| crystal | theory | remark | migration barrier of the interstitial H [eV] |
|---|---|---|---|
| H diffusion in bulk fcc Ag | r²SCAN | this method missed its lab check | 0.18 |